Calculated properties

| formula | symmetry | system | functional | remark | result |
|---|---|---|---|---|---|
| half-Heusler NiLuSb | - | electron carriers | r2SCAN + SOC | The undoped crystal's own electrons and holes change the coefficient by 10 μV/K or more up to 10¹⁸ per cm³ at 300 K, up to 10¹⁹ at 600 K and up to 10²⁰ at 900 K, and the second set's often at heavier doping and lower temperature too. Those values, of which some even have their sign reversed, hang on the gap, and on giving electrons and holes the same relaxation time. HSE06 gives these bands a gap of 0.31 eV | thermopower at 600 K for a doping level of 1e+18 cm⁻³ 38 uV/K; thermopower at 600 K for a doping level of 1e+19 cm⁻³ -178 uV/K; thermopower at 600 K for a doping level of 1e+20 cm⁻³ -280 uV/K; thermopower at 600 K for a doping level of 1e+21 cm⁻³ -107 uV/K |
| triclinic BaLa2TeO8 | P-1 | - | r2SCAN meta-GGA | - | Ba RMS displacement per axis at 298 K 0.120 Å; La RMS displacement per axis at 298 K 0.082 Å; Te RMS displacement per axis at 298 K 0.075 Å; O RMS displacement per axis at 298 K 0.124 Å |
| NiFeTa4O12 | Cmmm | at 300 K | r2SCAN+U | - | 50% thermal conductivity accumulation frequency 74 cm^-1; 90% thermal conductivity accumulation frequency 249 cm^-1 |
| trigonal Ba3Ge6O12N2 | P-3 | p-type conduction | r2SCAN + SOC | - | thermopower at 900 K for a doping level of 1e+18 cm⁻³ 801 uV/K; thermopower at 900 K for a doping level of 1e+19 cm⁻³ 603 uV/K; thermopower at 900 K for a doping level of 1e+20 cm⁻³ 404 uV/K; thermopower at 900 K for a doping level of 1e+21 cm⁻³ 206 uV/K |